Computed values

compound  symmetry  system  theory  remark  result
Co4ScSb2  P42/mnm, no. 136  (100)-oriented surface, 10.9 Å thick film  HSE06  -  calculated Eg 0.00 eV
LaPd4Ge2  P42/mnm  (001) surface, 5.9 Å film  WC  -  electronic density of states near the Fermi level (within about 0.2 eV) 0.816 states/eV per atom
alpha-V2O5  Pmmn  Mn substituting for V, 1 in 8  HSE06  -  calculated gap between the highest occupied and lowest unoccupied levels 2.835 eV; net spin magnetic moment per cell 2 μB; highest spin moment of any atom 2.276 μB
HgCd4S4Te  Cm, no. 8  (010)-oriented surface, 4.2 Å thick film  HISS  doubtful: it includes the strain energy of another functional's geometry  surface energy per unit area 0.29 J m-2
InGa4P4As  R3m  neutral As-on-Ga antisite (site 4 of 4), 30-atom cell, from the pure elements  AM05  doubtful: it includes the strain energy of another functional's geometry  energy of formation 2.18 eV
GaKSe2  C2/c, no. 15  (001)-oriented surface, 16.1 Å thick film  SCAN+rVV10  doubtful: it includes the strain energy of another functional's geometry  surface energy per unit area 0.40 J m-2
Ga4Co8Nb3Ta  Pm-3m, no. 221  -  PBEsol  -  electronic density of states near the Fermi level (within about 0.4 eV) 0.534 states/eV per atom; spin polarization P close to the Fermi level 2.78 %; highest spin moment of any atom 0.981 μB; MAE (positive for easy axis) 0.000 meV per atom; MAE density (easy axis if positive) 0.000 MJ/m³; M_orb for the most magnetic atomic species 0.040 μB
Ca9In4N  P-1  neutral Ca interstitial, 28-atom cell  r2SCAN  -  electronic density of states near the Fermi level (within about 0.4 eV) 0.682 states/eV per atom